We ran r2SCAN+rVV10 on single Zn atom on freestanding GaS monolayer with one S vacancy in the top S layer (remark: not checked against measurements; a lower state that displaces an atom of the sheet isn't counted) and found that its activation energy for penetration of the sheet from its lowest-energy site is 1.64 eV.
We ran HSE06+rVV10 on r2SCAN+rVV10 geometries on one Sr atom on free-standing pristine monolayer 1H-MoS2 (remark: not checked against measurements; assumes that the spin changes freely) and found that its activation energy for penetration of the sheet from its lowest-energy site is 8.39 eV.
When single Re atom on free-standing monolayer 1H-WS$_2$ with one S of the top layer substituted by O is calculated with r2SCAN+rVV10 (remark: not checked against measurements; assumes that the spin changes freely; a lower state that displaces an atom of the sheet isn't counted), the activation energy for penetration of the sheet from its lowest-energy site is 3.50 eV.